| Crystal | System | Method | Remark | Result |
|---|---|---|---|---|
| a-InZnO (In:Zn = 1:5) | Zn atom (bonded to 4 O; 3.89 Å from the defect) at interstitial H (charge -1; as H on metal; nearest metals Zn at 1.7 Å, Zn at 1.7 Å, Zn at 1.7 Å, Zn at 3.3 Å and Zn at 3.4 Å) | r²SCAN | such values missed their lab check; a learned potential made the glass; usually not the lowest form at this charge | QCC C_Q for Zn-67 -18.3 MHz; asymmetry parameter of the nuclear quadrupole interaction 0.84 |
| a-GaZnO (Ga:Zn = 1:2) | Zn atom (bonded to 4 O; 3.84 Å from the defect) (the higher in coupling of 2 such) at an O vacancy (charge 0; the missing O was bonded to 4 Zn; nearest metals Zn at 1.5 Å, Zn at 1.6 Å, Zn at 1.9 Å, Zn at 2.2 Å and Zn at 3.1 Å) | LAK on r²SCAN geometries | such values missed their lab check; a learned potential made the glass | QCC C_Q for Zn-67 29.4 MHz |
| amorphous mixed oxide of indium, gallium and zinc in the atomic proportions 1:1:4 | Zn atom (bonded to 5 O; to 4 O without the defect; 3.48 Å from the defect) at interstitial H (charge -1; as a hydroxyl; nearest metals Zn at 2.3 Å, Zn at 2.7 Å, Zn at 2.7 Å, Ga at 2.8 Å and In at 2.8 Å) | LAK on r²SCAN geometries | such values missed their lab check; a learned potential made the glass; metals trap two of the electrons, and in HSE06 such forms are almost never as stable as charge +1; includes a lasting rearrangement of the glass | QCC C_Q for Zn-67 -12.2 MHz |
| amorphous mixed oxide of indium, gallium and zinc in the atomic proportions 1:4:1 | Zn atom (with a share of the trapped electrons; neighbours O at 2.00, 2.00, 2.23 and 2.39 Å; nearest metal Ga at 2.33 Å; 2.39 Å from the defect) at interstitial H (charge -1; as a hydroxyl; nearest metals Zn at 2.4 Å, Ga at 2.5 Å, Zn at 2.6 Å, Ga at 2.6 Å and In at 3.1 Å) | r²SCAN | such values missed their lab check; a learned potential made the glass; metals trap two of the electrons, and in HSE06 such forms are almost never as stable as charge +1; includes a lasting rearrangement of the glass | QCC C_Q for Zn-67 20.1 MHz; asymmetry parameter of the nuclear quadrupole interaction 0.61 |
| a-InZnO (In:Zn = 5:1) | Zn atom (bonded to 4 O at 1.91 to 2.01 Å), pristine structure from quench run 5 | r²SCAN with semicore states | such values missed their lab check; a learned potential made the glass | QCC C_Q for Zn-67 -20.7 MHz |
| a-GaZnO (Ga:Zn = 1:1) | Zn atom (bonded to 5 O at 1.93 to 2.29 Å), pristine structure from quench run 5 | r²SCAN with semicore states | such values missed their lab check; a learned potential made the glass; the sign means little, as η is near 1 | QCC C_Q for Zn-67 -22.8 MHz |
| a-GaZnO (Ga:Zn = 1:5) | Zn atom (bonded to 4 O; 3.96 Å from the defect) at an O vacancy holding one H (charge +1; as H on metal; the missing O was bonded to 1 Ga and 2 Zn; nearest metals Zn at 1.7 Å, Zn at 1.9 Å, Ga at 2.4 Å, Zn at 2.8 Å and Zn at 2.8 Å) | HSE06 on r²SCAN geometries | such values missed their lab check; a learned potential made the glass | QCC C_Q for Zn-67 24.3 MHz |
| a-InZnO (In:Zn = 1:3) | Zn atom (bonded to 4 O at 2.00 to 2.08 Å), pristine structure from quench run 5 | LAK on r²SCAN geometries | such values missed their lab check; a learned potential made the glass | QCC C_Q for Zn-67 13.3 MHz |